* LiAgGa2S4 (I-4): PET-MAD-S 1.6 (machine-learned potential) heat of formation -0.9 eV/atom
* Ti6Sn2O (Fm-3m): PBEsol heat of formation -0.9 eV/atom
* Sn2GeSe3 (P3m1): LDA heat of formation -0.3 eV/atom
* CaScCu2Sn2 (P-3m1): r2SCAN+SOC heat of formation -0.5 eV/atom
* TiPdAg2 (Pmmn): HSE06 (remark: doubtful: it includes the strain energy of another functional's geometry) heat of formation -0.2 eV/atom
* CaRu3SnGe (P-6m2): LDA (remark: doubtful: it includes the strain energy of another functional's geometry) heat of formation -0.1 eV/atom
* K2GeH6 (Fm-3m): LDA heat of formation -0.1 eV/atom
* LiCdSBr (P3m1): PET-OMat-S (machine-learned potential) heat of formation -1.1 eV/atom
* lithium niobate-type magnesium titanium trioxide: optB88-vdW heat of formation -3.3 eV/atom; vs expt.: MgTiO3 (R-3): formation enthalpy -1576.2 kJ/mol
* Cs2RbIrH6 (Fm-3m): r2SCAN+D3(BJ)-ATM heat of formation -0.5 eV/atom
* RbGeSbBr6 (P312): MS-B86bl heat of formation -0.9 eV/atom
* ZrAs (P63/mmc), started as NiAs type: SevenNet-0 (machine-learned potential) heat of formation -1.1 eV/atom